First-principles data

r2SCAN run on Mg-for-Al substitution at the Σ5 (310)[001] symmetric tilt grain boundary in RuAl of CsCl type, Al substitutional site, 2.0 Å off the boundary plane, 1 solute/0.84 nm² (remark: not checked against measurements) finished: segregation energy from a substitutional site in bulk RuAl (negative if bound) = -0.34 eV